DFT results

CuInSe2 (space group P-4m2)
functional: r2SCAN+rVV10
Cu phonon band center: 117 cm⁻¹
In phonon band center: 122 cm⁻¹
Se phonon band center: 156 cm⁻¹

alpha-ferrous sulphate
functional: r2SCAN+U
Fe phonon band center: 191 cm⁻¹
S phonon band center: 691 cm⁻¹
O phonon band center: 520 cm⁻¹

tetragonal Ca5Ge3 (space group I4/mcm, No. 140)
functional: DFT (r2SCAN)
phonon band centre: 145 cm⁻¹
θ_D (from mean phonon frequency): 277 K
largest frequency gap in the phonon band structure: 0 cm⁻¹
zero-point energy correction: 26.9 meV per atom
specific heat capacity at constant volume c_V (T = 298 K): 0.456 J/g·K

monoclinic Mn2TiS4 (space group Cm, No. 8)
functional: DFT (r2SCAN)
Mn phonon band center: 142 cm⁻¹
Ti phonon band center: 183 cm⁻¹
S phonon band center: 234 cm⁻¹

tetragonal YBi(PO4)2 (space group I-4m2, No. 119)
functional: DFT (r2SCAN)
Y phonon band center: 185 cm⁻¹
Bi phonon band center: 110 cm⁻¹
P phonon band center: 637 cm⁻¹
O phonon band center: 493 cm⁻¹

La6MgGe2S14 (space group P3)
functional: DFT (r2SCAN)
La phonon band center: 108 cm⁻¹
Mg phonon band center: 229 cm⁻¹
Ge phonon band center: 213 cm⁻¹
S phonon band center: 228 cm⁻¹

trigonal lanthanum gallium silicate (space group P3, No. 143)
functional: DFT (r2SCAN)
La phonon band center: 130 cm⁻¹
Ga phonon band center: 241 cm⁻¹
Si phonon band center: 587 cm⁻¹
O phonon band center: 445 cm⁻¹

rhombohedral HfH2Te (space group R3m, No. 160)
functional: DFT (r2SCAN)
Hf phonon band center: 124 cm⁻¹
H phonon band center: 947 cm⁻¹
Te phonon band center: 141 cm⁻¹

A15 Cr3Ge
functional: DFT (r2SCAN)
Cr phonon band center: 221 cm⁻¹
Ge phonon band center: 194 cm⁻¹

monoclinic CoV2S4 (space group C2/m, No. 12)
functional: DFT (r2SCAN)
phonon band centre: 239 cm⁻¹
θ_D (from mean phonon frequency): 458 K
largest frequency gap in the phonon band structure: 0 cm⁻¹
zero-point energy correction: 44.4 meV per atom
specific heat capacity at constant volume c_V (T = 298 K): 0.536 J/g·K

hexagonal FePd5 (space group P-62m, No. 189)
functional: DFT (r2SCAN)
Fe phonon band center: 143 cm⁻¹
Pd phonon band center: 145 cm⁻¹

orthorhombic Nd4O4Se3 (space group Amm2, No. 38)
functional: DFT (r2SCAN)
Nd phonon band center: 138 cm⁻¹
O phonon band center: 398 cm⁻¹
Se phonon band center: 128 cm⁻¹

β-FeP4 (space group C2/c)
functional: DFT (r2SCAN)
Fe phonon band center: 297 cm⁻¹
P phonon band center: 351 cm⁻¹

triclinic AgH3C5O3S (space group P-1, No. 2)
functional: DFT (r2SCAN)
Ag phonon band center: 77 cm⁻¹
H phonon band center: 1677 cm⁻¹
C phonon band center: 856 cm⁻¹
O phonon band center: 488 cm⁻¹
S phonon band center: 643 cm⁻¹

YPtSb (space group F-43m)
functional: DFT (r2SCAN)
Y phonon band center: 167 cm⁻¹
Pt phonon band center: 90 cm⁻¹
Sb phonon band center: 131 cm⁻¹

orthorhombic MgFe2O5 (space group Cmcm, No. 63)
functional: r2SCAN+U
Mg phonon band center: 323 cm⁻¹
Fe phonon band center: 286 cm⁻¹
O phonon band center: 417 cm⁻¹

monoclinic NdCrOSe2 (space group C2/m, No. 12)
functional: DFT (r2SCAN)
phonon band centre: 214 cm⁻¹
θ_D (from mean phonon frequency): 410 K
largest frequency gap in the phonon band structure: 70 cm⁻¹
zero-point energy correction: 39.7 meV per atom
specific heat capacity at constant volume c_V (T = 298 K): 0.303 J/g·K

orthorhombic CaRh2O4 (space group Pnma, No. 62)
functional: DFT (r2SCAN)
Ca phonon band center: 228 cm⁻¹
Rh phonon band center: 252 cm⁻¹
O phonon band center: 476 cm⁻¹

orthorhombic Gd3FeO6 (space group Cmc2_1, No. 36)
functional: r2SCAN+U
Gd phonon band center: 139 cm⁻¹
Fe phonon band center: 274 cm⁻¹
O phonon band center: 401 cm⁻¹

monoclinic lithium ethanethiolate (space group P2_1/c, No. 14)
functional: r2SCAN+rVV10
Li phonon band center: 370 cm⁻¹
C phonon band center: 599 cm⁻¹
H phonon band center: 1570 cm⁻¹
S phonon band center: 287 cm⁻¹

RbY(SeO3)2 (space group Pnma)
functional: DFT (r2SCAN)
Rb phonon band center: 88 cm⁻¹
Y phonon band center: 183 cm⁻¹
Se phonon band center: 252 cm⁻¹
O phonon band center: 410 cm⁻¹

Zr3Ni3Sb4 (space group I-43d)
functional: DFT (r2SCAN)
Zr phonon band center: 138 cm⁻¹
Ni phonon band center: 198 cm⁻¹
Sb phonon band center: 142 cm⁻¹

orthorhombic BaSrGeO4 (space group P2_12_12_1, No. 19)
functional: DFT (r2SCAN)
Ba phonon band center: 96 cm⁻¹
Sr phonon band center: 139 cm⁻¹
Ge phonon band center: 302 cm⁻¹
O phonon band center: 389 cm⁻¹

orthorhombic In4S3 (space group Pnnm, No. 58)
functional: r2SCAN+rVV10
In phonon band center: 98 cm⁻¹
S phonon band center: 214 cm⁻¹

triclinic PtInF6 (space group P-1, No. 2)
functional: DFT (r2SCAN)
Pt phonon band center: 159 cm⁻¹
In phonon band center: 175 cm⁻¹
F phonon band center: 301 cm⁻¹

tetragonal CsAs4F13 (space group I-4, No. 82)
functional: DFT (r2SCAN)
Cs phonon band center: 56 cm⁻¹
As phonon band center: 218 cm⁻¹
F phonon band center: 283 cm⁻¹

monoclinic GaAl2CrS6 (space group C2/c, No. 15)
functional: DFT (r2SCAN)
Ga phonon band center: 142 cm⁻¹
Al phonon band center: 326 cm⁻¹
Cr phonon band center: 230 cm⁻¹
S phonon band center: 260 cm⁻¹

monoclinic Na2Er2O(BO3)2 (space group P2_1/c, No. 14)
functional: DFT (r2SCAN)
Na phonon band center: 193 cm⁻¹
Er phonon band center: 141 cm⁻¹
B phonon band center: 905 cm⁻¹
O phonon band center: 472 cm⁻¹

cubic ZrPtGe (space group F-43m, No. 216)
functional: DFT (r2SCAN)
Zr phonon band center: 197 cm⁻¹
Pt phonon band center: 121 cm⁻¹
Ge phonon band center: 173 cm⁻¹

tetragonal MnZrSnO6 (space group P4_2nm, No. 102)
functional: r2SCAN+U
Mn phonon band center: 332 cm⁻¹
Zr phonon band center: 211 cm⁻¹
Sn phonon band center: 205 cm⁻¹
O phonon band center: 453 cm⁻¹

rock-salt europium(II) telluride
functional: r2SCAN+rVV10
Eu phonon band center: 84 cm⁻¹
Te phonon band center: 97 cm⁻¹

orthorhombic ZnTi2O2(PO4)2 (space group Fdd2, No. 43)
functional: DFT (r2SCAN)
Zn phonon band center: 156 cm⁻¹
Ti phonon band center: 348 cm⁻¹
P phonon band center: 635 cm⁻¹
O phonon band center: 489 cm⁻¹